Computed values

r2SCAN+rVV10 gives Tl3PS4 [Cmc21] a total magnetic moment per atom of 0.00 μ_B/atom.

hybrid DFT (HSE06) gives BaPbSiO3(SeO3) [P1] a calculated band gap of 4.70 eV.

DFT (r2SCAN) predicts that GdYF6 [Pmc21] (remark: the magnetic order is undecided) has a total magnetic moment per atom of 0.88 μ_B/atom.

DFT (PBE) predicts that orthorhombic ruthenium diboride has a heat of formation of -0.29 eV atom⁻¹.

hybrid DFT (HSE06) gives Ho2(BF4)3F3 [Pc] a ρ_calc of 4.04 g/cm³ and an E_hull (compound itself excluded from the hull) of 22 meV per atom.

PBE0 gives NaLi2AlF6 [I41/acd] a calculated direct band gap of 10.41 eV, a ρ_calc of 2.67 g/cm³ and an E_hull (compound itself excluded from the hull) of 17 meV per atom.

hybrid DFT (HSE06) gives dimanganese silicate olivine a total magnetic moment per atom of 0.00 μ_B/atom.

DFT (PBE) predicts that V2BO4 [Imm2] (non-spin-polarized) has a ρ_calc of 5.09 g/cm³, an E_coh per atom of 6.38 eV atom⁻¹ and a total DOS at the Fermi energy of 0.52 per eV per atom.

DFT (r2SCAN) predicts that Sc2ZrAl [I4/mmm] has a calculated band gap of 0.00 eV.

DFT (r2SCAN) predicts that Al2O3 [Pna21] has a total magnetic moment per atom of 0.00 μ_B/atom.

DFT (LDA) predicts that Th7Hg3 [P63mc] has a total magnetic moment per atom of 0.00 μ_B/atom.

DFT (r2SCAN) gives Lu2Cu2In [P4/mbm] an average binding energy Eb of H in the voids of the host lattice of 0.60 eV atom⁻¹, a volume expansion upon H insertion of 2.7 %, a moles of H atoms taken up per mole of host formula units of 2, an E_hull of the H-filled phase (that phase excluded from the hull) of 70 meV per atom and a mean binding energy of the H atoms taken up on filling of 0.60 eV.